r²SCAN shifted to the HSE06 gap run on CuPtF6 in P-1 finished: refractive index at long wavelengths = 1.81, electronic permittivity = 3.26, refractive index at 589 nm = 1.86, birefringence at long wavelengths = 0.059, birefringence at 589 nm = 0.070, Abbe number = 20
r2SCAN run on hexagonal La₂Pt₃Sn in P6₃/mmc, No. 194 finished: colour CIELAB (L*) = 75, colour CIELAB (a*) = 6, colour CIELAB (b*) = -4, colour CIELAB (C*) = 7
r²SCAN+rVV10 run on monoclinic K₂LiIn₃I₆ in C2/m, No. 12 finished: band centre from the valence band top (filled shells, I 5p) = -2.06 eV
HSE06 run on CaGeSe2 in Pmn21 finished: calculated band gap = 1.41 eV
r2SCAN run on NaRuF6 in R-3 finished: mean Bader basin volume (Na) = 8.3 Å³, mean Bader basin volume (Ru) = 9.3 Å³, mean Bader basin volume (F) = 16.2 Å³
r²SCAN+rVV10 shifted to the HSE06 gap run on monoclinic CsCuS₃ in C2/c, No. 15 finished: refractive index at 589 nm (along b) = 2.54, refractive index at 589 nm (at 23° from c) = 2.56, refractive index at 589 nm (at 52° from a) = 3.21
r2SCAN run on orthorhombic YNi₅Si₂ in Immm, No. 71 finished: mean Bader basin volume (Y) = 14.3 Å³, mean Bader basin volume (Ni) = 13.2 Å³, mean Bader basin volume (Si) = 12.4 Å³
r2SCAN run on Ca2CuAu in Amm2 finished: volume = 24.5 Å³ per atom
r2SCAN run on monoclinic Rb₃Tb₂YO₆ in C2/m, No. 12 finished: electron mass (along a) = 0.57 m_e, electron mass (along b) = 0.57 m_e, electron mass (normal to the ab plane) = 0.64 m_e
r2SCAN run on HfTaCAs in P-3m1 finished: interband ε2 (3 eV) = 13, interband ε2 (5 eV) = 11
r2SCAN run on monoclinic Ti₃Pt₇ in C2/m, No. 12 finished: mean Bader basin volume (Ti) = 8.9 Å³, mean Bader basin volume (Pt) = 17.8 Å³
r²SCAN+rVV10 shifted to the HSE06 gap run on tetragonal AgIn₂PSe₂ in I4̄m2, No. 119 finished: refractive index at long wavelengths = 2.86, electronic permittivity = 8.19, refractive index at 589 nm = 3.02, birefringence at long wavelengths = 0.025, birefringence at 589 nm = 0.166, onset of direct absorption at 1 per μm = 0.89 eV
r2SCAN run on LaZn2Si2 in I4/mmm finished: permittivity at 633 nm (ε1) = -2.9, permittivity at 633 nm (ε2) = 21
r2SCAN run on monoclinic ZnGe(PO₄)₂ in C2/m, No. 12 finished: elastic constant (C11) = 194 GPa, elastic constant (C12) = 93.3 GPa, elastic constant (C13) = 38.4 GPa, elastic constant (C22) = 338 GPa, elastic constant (C23) = 53.7 GPa, elastic constant (C33) = 124 GPa
r²SCAN+rVV10 run on triclinic C₁₂H₁₅N₃O₄ in P1, No. 1 finished: hole mass (at 11° from [10−1]) = 2.6 m_e, hole mass (at 27° from [1−10]) = 8.1 m_e
r2SCAN run on hexagonal Mg₆CdIn in P6̄m2, No. 187 finished: states at the Fermi level = 0.34 per eV per atom
r2SCAN run on Cu2Si in Immm finished: formation energy = 0.03 eV per atom
r2SCAN run on hexagonal CoTa₄S₈ in P6₃/mmc, No. 194 finished: electrons per atom (filled shells, Co 3d) = 7.6, band centre from the Fermi level (filled shells, Co 3d) = -2.29 eV, electrons per atom (filled shells, Ta 5d) = 3.9, electrons per atom (filled shells, S 3p) = 4.5, band centre from the Fermi level (filled shells, S 3p) = -3.91 eV
r2SCAN run on SrCu4Zn9 in I4/mcm finished: quadrupole coupling size (Cu) = 5.00 MHz, highest NQR line (Cu) = 2.70 MHz
r²SCAN+rVV10 run on orthorhombic SrLaAgTeSe₂ in Cmcm, No. 63 (remark: elastically unstable) finished: elastic constant (C44) = -10.3 GPa, elastic constant (C55) = 22.1 GPa, elastic constant (C66) = 27.2 GPa
r²SCAN+rVV10 run on hexagonal K₄Na₂SbAs in P6̄m2, No. 187 finished: nearest neighbours (Na–As) = 3.15 Å, nearest neighbours (Na–Sb) = 3.15 Å, nearest neighbours (K–K) = 3.38 Å, nearest neighbours (K–As) = 3.50 Å
r2SCAN run on orthorhombic Co₄RhIr in Immm, No. 71 finished: mean Bader charge (Co) = 0.29 e, mean Bader charge (Rh) = -0.40 e, mean Bader charge (Ir) = -0.74 e
r2SCAN run on LaNbN2 in Pnma finished: interband ε2 (3 eV) = 8.2, interband ε2 (5 eV) = 7.1
r²SCAN+rVV10 shifted to the HSE06 gap run on monoclinic C₁₄H₁₅ClO₂ in P2₁, No. 4 finished: onset of direct absorption at 1 per μm = 5.02 eV, calculated onset above band gap = 0.10 eV, onset of direct absorption at 10 per μm = 5.30 eV, direct absorption at 589 nm = 0.00 per μm, efficiency of an ideal solar cell 0.5 μm thick by direct absorption = 0.0 %
r2SCAN run on cubic NbFe₄Zn in F4̄3m, No. 216 finished: wavelength (dip in reflectance) = 440 nm, reflectance (dip in reflectance) = 52 %
r²SCAN+rVV10 run on Bi4GeTe7 in P-3m1 finished: field gradient Vzz (Ge) = 0.45 ×10²¹ V/m², field gradient's asymmetry (Ge) = 0.00, quadrupole coupling size (Ge) = 2.15 MHz, highest NQR line (Ge) = 0.358 MHz
r²SCAN+rVV10 run on rhombohedral Cs₂PbNb₆Cl₁₈ in R3̄, No. 148 finished: calculated least direct gap with spin-orbit coupling = 1.20 eV
r²SCAN+rVV10 run on monoclinic Y₆GaTe₃S₂ in C2/m, No. 12 finished: shear modulus = 45.3 GPa, Young's modulus = 113 GPa, Poisson ratio = 0.24, density = 5.65 g/cm³, hydrostatic bulk modulus = 73.1 GPa, universal anisotropy index = 1.1
r2SCAN run on hexagonal Mn₄NiAuN₂ in P6̄m2, No. 187 finished: mean Bader basin volume (Mn) = 9.9 Å³, mean Bader basin volume (Ni) = 14.9 Å³, mean Bader basin volume (Au) = 20.0 Å³, mean Bader basin volume (N) = 10.2 Å³
r²SCAN+SOC run on rhombohedral Ba₂NAt in R3̄m, No. 166 finished: valence spin splitting = 0.00 meV, valence spin splitting coefficient α = 0.00 eV Å, conduction spin splitting = 0.00 meV, conduction spin splitting coefficient α = 0.00 eV Å
r²SCAN+rVV10 run on monoclinic Fr₂Ag₂SeS in P2₁/m, No. 11 finished: calculated band gap = 2.14 eV
r2SCAN run on tetragonal Ca₄MgIn₅ in P4/mmm, No. 123 finished: mean Bader basin volume (Ca) = 15.5 Å³, mean Bader basin volume (Mg) = 8.2 Å³, mean Bader basin volume (In) = 40.1 Å³